Compound; Space group; Case; Functional; Remark; Result
BeZnS2; Pmn21; (010) slab, t_film = 7.2 Å; LDA; -; EA 3.24 eV
CsSnF3; Pnma; (010) slab, t_film = 9.0 Å; LDA; -; ionization potential (IP) 5.64 eV
CsAu2P; Cmcm; (110) slab, t_film = 8.7 Å; HSE06; -; calculated band gap 1.27 eV
SrYZn2Ga2; P-3m1; -; r2SCAN+SOC; doubtful: it includes the strain energy of another functional's geometry; formation energy -0.57 eV atom⁻¹
Ca2Pt3AlGe4; P-4m2; neutral Ca vacancy, 30-atom cell, μi = μi(pure element); r2SCAN+SOC; doubtful: it includes the strain energy of another functional's geometry; E_form 3.72 eV
TiRu3P2; Pmc21; (110) slab, t_film = 9.8 Å; r2SCAN+D3(BJ)-ATM; -; WF 4.12 eV
Zr2CrZn; P4/mmm; (110) slab, t_film = 9.2 Å; HSE06; -; magnetic moment per atom 0.54 Bohr magnetons per atom
Fe8Zn; I4/mmm; (110) slab, t_film = 11.9 Å; optPBE-vdW; doubtful: it includes the strain energy of another functional's geometry; surface energy γ 2.57 J m⁻²
NbW2AlN4; P3m1; (11-20) slab, t_film = 6.0 Å; r²SCAN; -; EA 3.54 eV
Zr6VSb2; P-62m; -; r²SCAN; -; bulk modulus B 111 GPa
NbCrTe5; P21/m; (001) slab, t_film = 20.1 Å; PBEsol; -; surface energy γ 0.42 J m⁻²
Sc5Te2; Cmcm; neutral Te vacancy (site 1 of 2), supercell size: 28 atoms, chemical potential limit: Sc-rich; LDA; doubtful: it includes the strain energy of another functional's geometry; E_form 1.78 eV